Computed values

| crystal | space group | functional | result |
|---|---|---|---|
| Co$_4$Cu$_2$NiRh | P4/mmm, #123 | rVV10 | elastic constant C13 148.3 GPa; elastic constant C33 245.2 GPa; elastic constant C44 110.6 GPa; largest spin moment on one atom 1.768 μB; orbital moment of the most magnetic element 0.115 μB; Poisson's ratio (Hill average) 0.331 |
| O$_4$TeTl$_2$ | I4/mmm, #139 | DFT (PBEsol) | elastic constant C13 38.07 GPa; elastic constant C33 50.09 GPa; elastic constant C44 2.68 GPa; Poisson's ratio (Hill average) 0.348 |
| MnNi$_{12}$Pd$_3$ | P4/mmm, #123 | DFT (r2SCAN) | elastic constant C13 158.5 GPa; elastic constant C33 276.1 GPa; elastic constant C44 119.6 GPa; largest spin moment on one atom 3.660 μB; Poisson's ratio (Hill average) 0.303; longitudinal speed of sound in a polycrystal 5.768 km/s |
| AuFPbSe | P4/nmm, #129 | DFT (r2SCAN) | elastic constant C13 56.85 GPa; elastic constant C33 78.82 GPa; elastic constant C44 22.79 GPa; Poisson's ratio (Hill average) 0.352; longitudinal speed of sound in a polycrystal 3.132 km/s; transverse speed of sound in a polycrystal 1.498 km/s |
| Al$_3$CoNi$_2$ | P3m1, #156 | DFT (r2SCAN) | elastic constant C13 72.25 GPa; elastic constant C33 323.1 GPa; elastic constant C44 68.46 GPa; largest spin moment on one atom 1.707 μB; Poisson's ratio (Hill average) 0.291; longitudinal speed of sound in a polycrystal 6.385 km/s |
| AlMn$_5$Si$_2$ | I4/mmm, #139 | DFT (PBEsol) | elastic constant C13 182.1 GPa; elastic constant C33 301.0 GPa; elastic constant C44 151.7 GPa; largest spin moment on one atom 1.626 μB; Poisson's ratio (Hill average) 0.282; longitudinal speed of sound in a polycrystal 7.103 km/s |
| LiNbTe$_2$ | P6$_3$/mmc, #194 | DFT (PBEsol) | elastic constant C13 35.81 GPa; elastic constant C33 78.50 GPa; elastic constant C44 37.22 GPa; Poisson's ratio (Hill average) 0.233; longitudinal speed of sound in a polycrystal 3.965 km/s; transverse speed of sound in a polycrystal 2.339 km/s |
| Hg$_2$Mg$_5$S$_7$ | I$\bar{4}$m2, #119 | DFT (PBEsol) | elastic constant C13 52.14 GPa; elastic constant C33 67.02 GPa; elastic constant C44 26.45 GPa; Poisson's ratio (Hill average) 0.365; longitudinal speed of sound in a polycrystal 4.624 km/s; transverse speed of sound in a polycrystal 2.130 km/s |